Crystal & Space group & Theory & Gap slope with pressure [meV/GPa] & Calculated gap slope with log volume [eV] & Calculated least direct gap slope with log volume [eV] & Hydrostatic bulk modulus [GPa] \\
\hline
calcium nickel fluoride CaNiF$_6$ & R-3, No. 148 & r²SCAN+U & -8.9 & 0.24 & 0.26 & 26.9 \\